First-principles data

When the gas-phase reaction Ta(OEt)5 + NH3 → Ta(NH2)(OEt)4 + EtOH is calculated with r2SCAN-D4//PBE0-D3(BJ) (remark: not checked against measurements), the reaction enthalpy at 298 K is 51.8 kJ/mol.

When the gas-phase silylation reaction WOF4 + Si2H6 → WO(SiH3)F3 + SiH3F is calculated with ωB97M-V//ωB97X-D3(BJ) (remark: not checked against measurements), the enthalpy of reaction at 298 K is -4.4 kJ/mol, the ΔG_rxn (100 °C, 1 bar) is -10.6 kJ/mol, the ΔG_rxn (200 °C, 1 bar) is -11.9 kJ/mol, the ΔG_rxn (300 °C, 1 bar) is -13.2 kJ/mol and the ΔG_rxn (400 °C, 1 bar) is -14.4 kJ/mol.

When the bimolecular gas-phase addition step HCl + WOCl4 → W(OH)Cl5 is calculated with CCSD(T)//ωB97X-D3(BJ) (remark: not checked against measurements), the enthalpy of reaction at 298 K is 52.4 kJ/mol.

When the gas-phase reaction Al(CH3CH(CH3)O)(N(CH3)2)2 → Al(N(CH3)2)2 + CH3CH(CH3)O is calculated with RPBE//PBE0-D3(BJ) (remark: not checked against measurements), the reaction enthalpy at 298 K is 404.8 kJ/mol.

We ran ωB97M-V//ωB97X-D3(BJ) on the gas-phase oxidative addition PtCl2(CO)2 + H2O → PtH(OH)Cl2(CO)2 (remark: this method missed its lab check on transition metals' reaction enthalpies) and found that its enthalpy of reaction at 298 K is 190.3 kJ/mol, its ΔG_rxn (100 °C, 1 bar) is 240.4 kJ/mol, its ΔG_rxn (200 °C, 1 bar) is 254.1 kJ/mol, its ΔG_rxn (300 °C, 1 bar) is 267.5 kJ/mol and its ΔG_rxn (400 °C, 1 bar) is 280.8 kJ/mol.

We ran r2SCAN-D4//PBE0-D3(BJ) on the gas-phase reaction BH2N(C(CH3)(NCH(CH3)2))(CH(CH3)2) → BH2N(C(CH3)(NCH(CH3)2))(CHCH3) + CH3 (remark: not checked against measurements) and found that its reaction enthalpy at 298 K is 281.1 kJ/mol.

When the gas-phase reaction Pt(MeCp)Me3 + H2O → PtMe3(OH) + MeCpH is calculated with ωB97M(2)//PBE0-D3(BJ) (remark: not checked against measurements; a structure keeps a stray imaginary mode), the reaction enthalpy at 298 K is 181.9 kJ/mol.

When the gas-phase proton-transfer reaction SiF4 + N2H4 → SiF3NHNH2 + HF is calculated with PW6B95-D3(BJ)//ωB97X-D3(BJ), the enthalpy of reaction at 298 K is 68.4 kJ/mol.

When the gas-phase silylation MoO2Cl2 + SiH2Cl2 → MoO2(SiHCl2)Cl + HCl is calculated with CCSD(T)//ωB97X-D3(BJ) (remark: not checked against measurements; a species has a lower, rearranged form), the enthalpy of reaction at 298 K is 113.6 kJ/mol.

We ran r2SCAN-D4//PBE0-D3(BJ) on the gas-phase reaction CH3NHCN → CH3NCN + H (remark: not checked against measurements) and found that its reaction enthalpy at 298 K is 348.2 kJ/mol.

We ran r2SCAN-D4//ωB97X-D3(BJ) on the gas-phase oxidative addition of HCl to Mo(CO)5 to form MoHCl(CO)5 (remark: the same calculation in ωB97M-V missed its lab check on transition metals' reaction enthalpies) and found that its enthalpy of reaction at 298 K is -60.6 kJ/mol.

When the gas-phase reaction GaMe2Cl + HF → GaMe2F + HCl is calculated with PBE0-D3(BJ), the reaction enthalpy at 298 K is 30.5 kJ/mol and the entropy of reaction at 298 K and 1 bar is 5 J/(mol K).

We ran r2SCAN-D4//PBE0-D3(BJ) on the gas-phase reaction NiI2 → NiI + I (remark: not checked against measurements; spin-orbit coupling is treated only roughly) and found that its reaction enthalpy at 298 K is 284.7 kJ/mol.

When the gas-phase reaction AlH2(Me-amd) → AlH(CH3NC(CH2)NCH3) + H2 (Me-amd: N,N'-dimethylacetamidinate) is calculated with PBE0-D3(BJ) (remark: the same calculation in ωB97M-V missed its lab check), the reaction enthalpy at 298 K is 163.1 kJ/mol and the entropy of reaction at 298 K and 1 bar is 92 J/(mol K).

We ran CCSD(T)//PBE0-D3(BJ) on the gas-phase reaction SeH(NEtMe) → Se + HNEtMe (remark: not checked against measurements) and found that its reaction enthalpy at 298 K is 123.3 kJ/mol.

We ran r2SCAN-D4//PBE0-D3(BJ) on the gas-phase reaction SiF3(OtBu) → SiF3(OH) + Me2C=CH2 (remark: not checked against measurements) and found that its reaction enthalpy at 298 K is 68.0 kJ/mol.

We ran PBE0-D3(BJ) on the gas-phase reaction RhF6 → RhF5 + F (remark: not checked against measurements) and found that its reaction enthalpy at 298 K is 192.4 kJ/mol and its entropy of reaction at 298 K and 1 bar is 166 J/(mol K).

When the gas-phase reaction AlCl2F → AlCl2 + F is calculated with PBE0-D3(BJ) (remark: not checked against measurements), the reaction enthalpy at 298 K is 612.9 kJ/mol and the entropy of reaction at 298 K and 1 bar is 138 J/(mol K).

We ran ωB97M-V//PBE0-D3(BJ) on the gas-phase reaction Ir(acac)(cod) → Ir(cyclo[CH2CH2CHCHCH2CHCHCH])(acac) + H (acac: acetylacetonate, cod: 1,5-cyclooctadiene) (remark: not checked against measurements) and found that its reaction enthalpy at 298 K is 380.5 kJ/mol.

We ran ωB97M(2)//PBE0-D3(BJ) on the gas-phase reaction SiCl3(NiPr2) → SiHCl3 + iPrN=CMe2 (remark: not checked against measurements) and found that its reaction enthalpy at 298 K is 140.1 kJ/mol.

When the gas-phase reaction Si(OEt)4 → Si(OH)(OEt)3 + C2H4 is calculated with CCSD(T)//PBE0-D3(BJ) (remark: not checked against measurements), the reaction enthalpy at 298 K is 52.7 kJ/mol.

We ran PW6B95-D3(BJ)//ωB97X-D3(BJ) on the gas-phase reaction Si(CH3)3(N(CH3)2) + Si(NH2)4 → Si(CH3)3(NHSi(NH2)3) + HN(CH3)2 (second reactant: a molecular model of an amino group; surface modeled: silicon nitride) (remark: not checked against measurements) and found that its enthalpy of reaction at 298 K is -16.3 kJ/mol.

When the gas-phase reaction LaCp3 + NH3 → LaCp2(NH2) + CpH is calculated with PBE0-D3(BJ) (remark: not checked against measurements), the reaction enthalpy at 298 K is 130.3 kJ/mol and the entropy of reaction at 298 K and 1 bar is 69 J/(mol K).

We ran ωB97M(2)//PBE0-D3(BJ) on the gas-phase reaction AlMe2(OiPr) + H2O → AlMe(OH)(OiPr) + CH4 (remark: not checked against measurements) and found that its reaction enthalpy at 298 K is -138.1 kJ/mol.